Computed values

Within BEEF-vdW on rev-vdW-DF2 geometries, an ordered monolayer of the thiol C10H5F17S (R-SH → RS* + ½ H2, R = 1H,1H,2H,2H-perfluorodecyl) on pristine (100) facet of Cu (packing density 2.25 molecules/nm², 1 per supercell) (remark: not checked against measurements; without the metal adatoms that real thiolates bind) is found to have a grafting energy per molecule from the vapour onto the ungrafted surface (favourable when negative) of -1.82 eV. An F atom (bonded to 3 Mo of the surface) of the adsorbed product of the step WF6 → WF5* + F* on pristine molybdenum (110) substrate (adsorbed at an areal density of 0.89/nm²) was studied in RPBE ΔSCF on r2SCAN+rVV10 geometries (remark: its lab check passed, but had no case like this; the product may have lower forms), where its F 1s core-electron binding energy (CEBE) from E_F on a scale anchored to one measured line equals 684.61 eV. Within transition-state theory on optB88-vdW//r2SCAN+rVV10, the reaction MoO2Cl2 → MoO2Cl* + Cl* on bare tetragonal W2N(001), of the β-Mo2N type (1.46 nm² supercell, gas pressure 10 Pa) (remark: r2SCAN+rVV10 missed its lab check on sticking probabilities; a lower path may exist; its electronic state is in doubt; the product can fall back, so it assumes a further step that takes 1 s; the product is barely a minimum; the slab has a lower form) is found to have a log10(r_net / s⁻¹) per site at 150 °C, competing reactions neglected of -4.3, a log10(r_net / s⁻¹) per site at 250 °C, competing reactions neglected of -3.4, a log10(r_net / s⁻¹) per site at 350 °C, competing reactions neglected of -2.7 and a log10(r_net / s⁻¹) per site at 450 °C, competing reactions neglected of -2.3. Within HISS, interstitial hydrogen near the interface between amorphous ZrO2 and the underlying amorphous Al2O3 (site in a-ZrO2 at 2.8 Å from interface no. 1, bound to 1 O in the +1 state and to 2 Zr in the -1 state) (remark: one site in one model; shallow levels aren't counted; its depth differs with its charge) is found to have an equilibrium charge state for E_F = E_VBM of a-ZrO2 of 1 e and a thermodynamically stable charge state for E_F at the a-ZrO2 CBM of -1 e.